Simulation summary

We ran hybrid DFT (HSE06) on the cubic AuIn2(311) surface (No. 225) (9.9 Å thick film) (remark: doubtful: it includes the strain energy of another functional's geometry) and found that its surface energy is 0.78 J m-2.
We ran r²SCAN+SOC on the tetragonal Mg2Au3Bi(101) surface (No. 123) (9.5 Å thick film) (remark: doubtful: it includes the strain energy of another functional's geometry) and found that its surface energy is 0.89 J m-2.
When the orthorhombic AuAg2(100) surface (No. 71) (8.5 Å thick film) is calculated with SevenNet-0 (machine-learned potential), the surface energy is 0.85 J m-2.
We ran SG4 on the trigonal MgLaCu2Ga2(11-20) surface (No. 164) (8.5 Å thick film) (remark: doubtful: it includes the strain energy of another functional's geometry) and found that its surface energy is 1.29 J m-2.
When the (11-20) surface of FrZnBi (P-6m2) (4.7 Å film) is calculated with hybrid DFT (HSE06) (remark: doubtful: it includes the strain energy of another functional's geometry), the surface energy is 0.21 J m-2.
When the orthorhombic Sr2Zn3O5(010) surface (No. 71) (6.3 Å thick film) is calculated with rigid-ion Morse (force field), the surface energy is 0.87 J m-2.
We ran SevenNet-l3i5 (machine-learned potential) on the tetragonal Cs4PtO4(001) surface (No. 87) (8.8 Å thick film) and found that its surface energy is 0.18 J m-2.
We ran DFT (r2SCAN) on the hexagonal LaPdIn(10-10) surface (No. 189) (19.7 Å thick film) and found that its surface energy is 1.12 J m-2.
We ran r²SCAN+SOC on the (110) surface of Ti3Zn2Ga (P4/mmm) (7.9 Å film) and found that its surface energy is 1.79 J m-2.
When the tetragonal Co2WSi2(100) surface (No. 139) (7.0 Å thick film) is calculated with r²SCAN-L (remark: doubtful: it includes the strain energy of another functional's geometry), the surface energy is 2.23 J m-2.
We ran EAM (force field) on the cubic TiMo3(110) surface (No. 225) (4.4 Å thick film) and found that its surface energy is 1.93 J m-2.
When the tetragonal ordered AlP0.2Sb0.8(100) surface (No. 82) (14.2 Å thick film) is calculated with DFT (LDA) (remark: doubtful: it includes the strain energy of another functional's geometry), the surface energy is 1.07 J m-2.
When the (110) surface of FeCoAl2 (Fm-3m) (6.0 Å film) is calculated with SevenNet-0 (machine-learned potential), the surface energy is 1.99 J m-2.
When the orthorhombic CaY2Se4(110) surface (No. 74) (14.5 Å thick film) is calculated with r²SCAN+rVV10, the surface energy is 0.56 J m-2.
We ran BEEF-vdW on the (110) surface of SrPtO3 (Cmcm) (9.2 Å film) (remark: doubtful: it includes the strain energy of another functional's geometry) and found that its surface energy is 1.35 J m-2.
When the hexagonal Pt2SnBi(11-20) surface (No. 187) (6.4 Å thick film) is calculated with hybrid DFT (HSE06) (remark: doubtful: it includes the strain energy of another functional's geometry), the surface energy is 0.89 J m-2.
When the (101) surface of NbNi4Al5 (P4/mmm) (8.4 Å film) is calculated with HISS+SOC (remark: doubtful: it includes the strain energy of another functional's geometry), the surface energy is 2.52 J m-2.
When the cubic BaSrPdAg(110) surface (No. 216) (10.8 Å thick film) is calculated with PET-OMAD-S (machine-learned potential), the surface energy is 0.39 J m-2.
When the monoclinic La6CO5(010) surface (No. 12) (5.5 Å thick film) is calculated with MACE-MPA-0 (machine-learned potential), the surface energy is 0.96 J m-2.
We ran hybrid DFT (HSE06) on the tetragonal NiZnAs(001) surface (No. 129) (5.5 Å thick film) (remark: doubtful: it includes the strain energy of another functional's geometry) and found that its surface energy is 0.97 J m-2.
We ran DFT-PBEsol on the tetragonal Y6In3O2(101) surface (No. 139) (4.6 Å thick film) and found that its surface energy is 1.02 J m-2.
We ran DFT-PBEsol on the (010) surface of Hg2ZnTe3 (Cc) (6.8 Å film) and found that its surface energy is 0.26 J m-2.
When the hexagonal MgRh2(10-10) surface (No. 194) (8.8 Å thick film) is calculated with rev-vdW-DF2 (remark: doubtful: it includes the strain energy of another functional's geometry), the surface energy is 1.78 J m-2.
When the rock-salt ZrN(110) surface (No. 225) (9.7 Å thick film) is calculated with r²SCAN+SOC, the surface energy is 2.75 J m-2.